Simulation summary

formula & space group & system & functional & result \\
\hline
CsBrF2 & R-3m & +1.5% biaxial strain in the (0001) plane & DFT (r2SCAN) & strain normal to the (0001) plane -0.777 % \\
1T-TiTe$_{2}$ & P-3m1 & +0.5% uniaxial strain parallel to [1-100] & r²SCAN+D3(BJ) & mean transverse strain -0.132 % \\
NaSrSeCl & R3m & - & DFT (PBEsol) & electron effective mass 0.31 electron masses \\
alpha-NaCoO$_{2}$ & - & - & PBEsol+U & electron effective mass 1.08 electron masses \\